Simulation summary

| Formula | Space group | Case | Method | Remark | Result |
|---|---|---|---|---|---|
| Rb2AuLiSe2 | C2/m, monoclinic | - | r2SCAN meta-GGA | - | hole mass (harmonic mean over directions) 1.309 m_e |
| MnInCd | Pmmm, orthorhombic | cell parameters taken from MnInAl | r2SCAN meta-GGA | - | density of states within about 0.4 eV of the Fermi level 0.490 states/eV per atom; highest zone-centre vibration of the computed cell 282.5 cm⁻¹; largest spin moment on one atom 3.571 μB |
| Na2AgCl3 | Immm | -2% biaxial strain in the (001) plane | PBE0 | - | volume 22 Å³/atom |
| MgSnO3 | P21/m, monoclinic | +3% biaxial strain parallel to (001) | HSE06+D3(BJ) | without LO-TO splitting | top optical phonon 767 cm-1 |
| Ag2In2S3Se | C2 | - | HSE06 hybrid DFT | - | volume 26 Å³/atom |
| CoPtNi | Imm2, orthorhombic | - | HSE06 hybrid DFT | without LO-TO splitting | top optical phonon 228 cm-1 |
| CoIr3Sb4Te4 | R3, rhombohedral | +1.2% biaxial strain parallel to (0001) | r2SCAN meta-GGA | - | energy relative to the unstrained cell 4.757 meV/atom; mean in-plane stress, positive in tension 2.819 GPa |
| RbTlSn2Cl6 | R3, rhombohedral | - | PET-OMAD-S (machine-learned potential) | - | volume 32 Å³/atom |
| BiSeBr | P63mc, hexagonal | +1.5% biaxial strain parallel to (0001) | HSE06+D3 | - | lowest optical phonon at the zone centre (negative if imaginary) 15.79 cm⁻¹ |
| Cs2NaNbSe4 | I-42m, tetragonal | - | DFT (PBEsol) | - | volume 34 Å³/atom |
| ScInN2 | Pmmm, orthorhombic | - | DFT (PBEsol) | - | volume 12 Å³/atom |
| NbMo5PtAg | Pmm2, orthorhombic | - | PET-MAD-S 1.6 (machine-learned potential) | - | shear modulus (Hill average) 85.18 GPa; Young's modulus (Hill average) 223.9 GPa; Poisson's ratio (Hill average) 0.314; longitudinal speed of sound in a polycrystal 5.241 km/s; transverse speed of sound in a polycrystal 2.728 km/s; elastic Debye temperature 361.6 K |